Calculated properties

We ran PET-MAD-S 1.6 (machine-learned potential) on germanium carbide (R-3m, No. 166) (+3% axial strain in the [1-100] direction) and found that its Tr(κL)/3 at 300 K is 89.26 W/(m·K), its lattice thermal conductivity κ⊥ (normal to c) at 300 K is 102.9 W/(m·K), its c-axis κ_lat at 300 K is 62.00 W/(m·K) and its average κL at 300 K (isotopically pure) is 144.3 W/(m·K).

When Be2SeS (P-4m2, No. 115) (1/1 SL) is calculated with DFT-PBEsol, the Tr(κL)/3 at 300 K is 85.58 W/(m·K), the lattice thermal conductivity κ⊥ (normal to c) at 300 K is 94.99 W/(m·K), the c-axis κ_lat at 300 K is 66.75 W/(m·K) and the average κL at 300 K (isotopically pure) is 117.7 W/(m·K).